We ran rev-vdW-DF2 on an ordered monolayer of the alcohol C12H26O (R-OH → RO* + ½ H2, R = dodecyl) on unmodified tantalum (110) (Γ = 5.21 molecules nm⁻², 2/cell) (remark: this kind of calculation missed its lab check) and found that its monolayer height, measured from the uncoated surface's highest atom to the molecules' highest atom with H omitted is 15.5 Å. We ran rev-vdW-DF2 on an ordered monolayer of the carboxylic acid C13H26O2 (R-COOH → RCOO* + H*, R = dodecyl, H* on a surface anion) on adsorbate-free β-phase Ga<sub>2</sub>O<sub>3</sub>(010) (Γ = 2.91 molecules nm⁻², 2/cell) (remark: this kind of calculation missed its lab check) and found that its monolayer height, measured from the uncoated surface's highest atom to the molecules' highest atom with H omitted is 10.2 Å. We ran rev-vdW-DF2 on an ordered monolayer of the alkene C10H20 (Ge-H* + R-CH=CH2 → Ge-CH2CH2R*, R = octyl) on Ge(111), with one H on each top Ge atom (3.61 molecules per nm², 1 per cell) (remark: this kind of calculation missed its lab check) and found that its monolayer height, measured from the uncoated surface's highest atom to the molecules' highest atom with H omitted is 9.2 Å. We ran rev-vdW-DF2 on an ordered monolayer of the carboxylic acid C9H18O2 (R-COOH → RCOO* + ½ H2, R = octyl) on unmodified copper (110) (Γ = 5.58 molecules nm⁻², 1/cell) (remark: this kind of calculation missed its lab check) and found that its monolayer height, measured from the uncoated surface's highest atom to the molecules' highest atom with H omitted is 11.8 Å. We ran rev-vdW-DF2 on an ordered monolayer of the carboxylic acid C13H10O2 (R-COOH → RCOO* + H*, R = biphenyl-4-yl, H* on a surface anion) on clean GaN(10-10) surface (Γ = 4.06 molecules nm⁻², 2/cell) (remark: this kind of calculation missed its lab check) and found that its monolayer height, measured from the uncoated surface's highest atom to the molecules' highest atom with H omitted is 10.0 Å. When an ordered monolayer of the amine C8H19N (R-NH2 → RNH2*, R = octyl) on clean MgO(100) surface (Γ = 3.79 molecules nm⁻², 1/cell) is calculated with rev-vdW-DF2 (remark: this kind of calculation missed its lab check), the monolayer height, measured from the uncoated surface's highest atom to the molecules' highest atom with H omitted is 8.9 Å. We ran rev-vdW-DF2 on an ordered monolayer of the phosphonic acid C4H11O3P (R-PO(OH)2 → RPO3H* + ½ H2, R = butyl) on unmodified ruthenium (10-10) (Γ = 4.36 molecules nm⁻², 1/cell) (remark: this kind of calculation missed its lab check) and found that its monolayer height, measured from the uncoated surface's highest atom to the molecules' highest atom with H omitted is 7.5 Å. When an ordered monolayer of the phosphonic acid C6H7O3P (R-PO(OH)2 → RPO3H* + ½ H2, R = phenyl) on bare (0001) surface of θ-TaN ending in an Ta layer (Γ = 3.36 molecules nm⁻², 1/cell) is calculated with rev-vdW-DF2 (remark: this kind of calculation missed its lab check; a packing that reacted further is lower, so the layer may not last), the monolayer height, measured from the uncoated surface's highest atom to the molecules' highest atom with H omitted is 7.3 Å. We ran rev-vdW-DF2 on an ordered monolayer of the aminosilane C10H17NSi (O-H* + R-SiMe2(NMe2) → O-SiMe2R* + HNMe2, R = phenyl) on 4H-SiC(0001):OH, with a 1:1 ratio of OH to top-layer Si atoms (Γ = 2.04 molecules nm⁻², 1/cell) (remark: this kind of calculation missed its lab check; on the hexagonally stacked one of this polytype's two terraces; the reference surface relaxed to a lower form) and found that its monolayer height, measured from the uncoated surface's highest atom to the molecules' highest atom with H omitted is 4.0 Å. We ran rev-vdW-DF2 on an ordered monolayer of the carboxylic acid C13H26O2 (R-COOH → RCOO* + H*, R = dodecyl, H* on a surface anion) on bare tetragonal SrTiO3(001), SrO-ended (4.95 molecules per nm², 3 per cell) (remark: this kind of calculation missed its lab check; includes a rearrangement of the surface) and found that its monolayer height, measured from the uncoated surface's highest atom to the molecules' highest atom with H omitted is 15.8 Å. When an ordered monolayer of the carboxylic acid C3H6O2 (R-COOH → RCOO* + ½ H2, R = ethyl) on unmodified nickel (111) (Γ = 3.85 molecules nm⁻², 1/cell) is calculated with rev-vdW-DF2 (remark: this kind of calculation missed its lab check), the monolayer height, measured from the uncoated surface's highest atom to the molecules' highest atom with H omitted is 4.3 Å. We ran rev-vdW-DF2 on an ordered monolayer of the carboxylic acid C13H10O2 (R-COOH → RCOO* + ½ H2, R = biphenyl-4-yl) on unmodified iridium (111) (Γ = 5.24 molecules nm⁻², 2/cell) (remark: this kind of calculation missed its lab check) and found that its monolayer height, measured from the uncoated surface's highest atom to the molecules' highest atom with H omitted is 11.2 Å.